First-principles data

Compound; Case; Method; Remark; Result
Ga2O3(010) (β phase) after fluorination, 2.9 terminal and 8.7 bridging F atoms per nm²; "surface F atom (bonded to Ga, and to Hf of the adsorbate; 0.3 Å below the adsorbate-free surface's top heavy atom; one of 3 alike) beside reacted HfCl4 (split into Cl3Hf (on F and Ga) and Cl (on Ga)), 0.73 nm⁻² coverage"; HSE06 ΔSCF on r²SCAN+rVV10 geometries; "its lab check passed, but had no case like this; the surface is metastable, as it has a lower form; other products may be lower"; EB(F 1s) (adsorbate-free surface E_vac = 0, calibrated to one experimental line) 692.39 eV
GaN(10-10) (clean surface); "F atom (in C5HF6O2; bonded to C; F-C 1.34 Å; one of 3 alike) of reacted hexafluoroacetylacetone (enol) (split into C5HF6O2 (on Ga and N) and H (on N)), 1.01 nm⁻² coverage"; r²SCAN ΔSCF on r²SCAN+rVV10 geometries; "its lab check passed, but had no case like this; other products may be lower"; EB(F 1s) (adsorbate-free surface E_vac = 0, calibrated to one experimental line) 692.47 eV
a-SiO2 with OH coverage of 4.1 nm⁻²; "F atom (in F3Nb; bonded to Nb; one of 3 alike) of the adsorbed product of the step O-H* + O-NbF4* → (O)2NbF3* + HF (earlier: NbF5 monomer binds at O-H and loses F as HF), 0.69 nm⁻² coverage"; HSE06 ΔSCF on r²SCAN+rVV10 geometries; "its lab check passed, but had no case like this; one small patch, and a learned potential made the glass; the surface is metastable, as it has a lower form; the product may have lower forms"; EB(F 1s) (adsorbate-free surface E_vac = 0, calibrated to one experimental line) 691.08 eV
clean c-TaN(100) with a distorted structure; F atom (bonded to Ta of the surface) of reacted CF (split into C (on N and Ta) and F (on Ta)), 0.65 nm⁻² coverage; r²SCAN ΔSCF on r²SCAN+rVV10 geometries; "its lab check passed, but had no case like this; the thin slab distorts; the surface is metastable, as it has a lower form; the slab is probably too thin, so it may be 0.4 eV off; other products may be lower"; EB(F 1s) (EF = 0, calibrated to one experimental line) 684.30 eV
clean m-ZrO2(-111); "F atom (bonded to S; one of 5 alike) of intact adsorbed SF6, 0.75 nm⁻² coverage"; PBEsol ΔSCF on r²SCAN+rVV10 geometries; "its lab check passed, but had no case like this; less sure, as electrons probably drifted into a level that the hole pulls down"; EB(F 1s) (adsorbate-free surface E_vac = 0, calibrated to one experimental line) 694.25 eV
aminated m-HfO2(001) with 3.8 bridging NH2/nm² and 3.8 bridging OH/nm²; F atom (bonded to 2 Hf of the surface) of reacted WF6 (split into F5H2NW (with NH2 from the slab, on Hf and O) and F (on Hf)), 0.95 nm⁻² coverage; r²SCAN ΔSCF on r²SCAN+rVV10 geometries; "its lab check passed, but had no case like this; the surface is metastable, as it has a lower form; other products may be lower"; EB(F 1s) (adsorbate-free surface E_vac = 0, calibrated to one experimental line) 689.27 eV
adsorbate-free Mo(110); "F atom (bonded to C, and to Mo of the surface; one of 2 alike) of intact adsorbed CF2, 0.89 nm⁻² coverage"; RPBE ΔSCF on r²SCAN+rVV10 geometries; "its lab check passed, but had no case like this; at best metastable, as a reacted form is lower"; EB(F 1s) (EF = 0, calibrated to one experimental line) 686.01 eV
clean β-Si3N4(0001) surface; F atom (bonded to C, and to Si of the surface) of intact adsorbed CHF3, 0.67 nm⁻² coverage; HSE06 ΔSCF on r²SCAN+rVV10 geometries; "its lab check passed, but had no case like this; the surface is metastable, as it has a lower form; at best metastable, as a reacted form is lower; less sure, as electrons probably drifted into a level that the hole pulls down"; EB(F 1s) (adsorbate-free surface E_vac = 0, calibrated to one experimental line) 693.95 eV